Calculated properties

adsorbed Mo(PF3)6 on Mo(110) with preadsorbed H at 4.6 atoms/nm², 1.75 nm² of surface per periodic cell / r2SCAN+rVV10//rev-vdW-DF2 (remark: the same calculation in rev-vdW-DF2 missed its lab check on clean surfaces; a ligand is bound by another atom than usual; it binds differently on the clean surface) / adsorption energy relative to that on the clean surface (positive = destabilized) -0.36 eV
adsorbed RuO4 on Ru(10-15) with preadsorbed H at 14.8 atoms/nm², 1.35 nm² of surface per periodic cell / rev-vdW-DF2 (remark: this method missed its lab check on clean surfaces; the layer rearranges into a higher form than its reference, and a lower one may exist; it may split as it lands; the layer has a lower arrangement that the search missed) / adsorption energy relative to that on the clean surface (positive = destabilized) 2.01 eV